| crystal | system | method | remark | result |
|---|---|---|---|---|
| amorphous Ga2O3 | Ga atom (bonded to 4 O; 3.44 Å from the defect) at an O vacancy holding one H (charge -1; as H on metal; the missing O was bonded to 3 Ga; nearest metals Ga at 1.6 Å, Ga at 1.9 Å, Ga at 2.4 Å, Ga at 3.2 Å and Ga at 3.5 Å) | LAK on r2SCAN geometries | such values missed their lab check; a learned potential made the glass; metals trap two of the electrons, and in HSE06 such forms are almost never as stable as charge +1 | ⁷¹Ga C_Q 19.5 MHz |
| InGaZnO4 (amorphous, low density, 5.53 g/cm³) | Ga atom (bonded to 4 O; 3.80 Å from the defect) at an O vacancy holding two H (charge +2; as one H on metal and a hydroxyl; the missing O was bonded to 2 In and 2 Zn; nearest metals In at 1.9 Å, In at 2.1 Å, Zn at 2.4 Å, Zn at 3.1 Å and Ga at 3.6 Å) | HSE06 on r2SCAN geometries | such values missed their lab check; a learned potential made the glass | ⁷¹Ga C_Q 18.7 MHz |
| amorphous Ga-Zn oxide (Ga:Zn = 1:2) | Ga atom (bonded to 4 O; 2.80 Å from the defect) at interstitial H (charge +1; as a hydroxyl; nearest metals Ga at 2.4 Å, Zn at 2.5 Å, Zn at 2.6 Å, Ga at 2.8 Å and Zn at 3.1 Å) | HSE06 on r2SCAN geometries | such values missed their lab check; a learned potential made the glass | ⁷¹Ga C_Q -9.4 MHz |
| amorphous InGaZnO_x (In/Ga/Zn molar ratio 1/1/2) | Ga atom (bonded to 4 O at 1.82 to 1.89 Å), quenched structure 2, no defects | r2SCAN meta-GGA | such values missed their lab check; a learned potential made the glass | ⁷¹Ga C_Q -12.4 MHz; asymmetry parameter of the nuclear quadrupole interaction 0.77 |
| amorphous oxide of In and Ga in the atomic ratio 1:5 | Ga atom (bonded to 5 O; 3.33 Å from the defect) at interstitial H (charge +1; as a hydroxyl; nearest metals Ga at 2.4 Å, Ga at 2.5 Å, In at 2.7 Å, Ga at 2.8 Å and Ga at 3.0 Å) | r2SCAN meta-GGA | such values missed their lab check; a learned potential made the glass | ⁷¹Ga C_Q 13.1 MHz; asymmetry parameter of the nuclear quadrupole interaction 0.88 |
| amorphous InGaZnO_x (In/Ga/Zn molar ratio 2/2/1) | Ga atom (bonded to 4 O; 2.67 Å from the defect) at interstitial H (charge -1; as H on metal; nearest metals Zn at 1.6 Å, In at 2.1 Å, Ga at 2.7 Å, In at 2.8 Å and In at 3.3 Å) | HSE06 on r2SCAN geometries | such values missed their lab check; a learned potential made the glass; usually not the lowest form at this charge; includes a lasting rearrangement of the glass; the sign means little, as η is near 1 | ⁷¹Ga C_Q -30.1 MHz |
| amorphous InGaZnO_x (In/Ga/Zn molar ratio 2/1/1) | Ga atom (bonded to 4 O; 3.85 Å from the defect) at an O vacancy holding one H (charge -1; as H on metal; the missing O was bonded to 1 In, 1 Ga and 1 Zn; nearest metals In at 2.2 Å, In at 2.6 Å, Ga at 3.3 Å, Zn at 3.6 Å and Ga at 3.8 Å) | HSE06 on r2SCAN geometries | such values missed their lab check; a learned potential made the glass; it may ionize in a larger cell; metals trap two of the electrons, and in HSE06 such forms are almost never as stable as charge +1; includes a lasting rearrangement of the glass | ⁷¹Ga C_Q 10.5 MHz |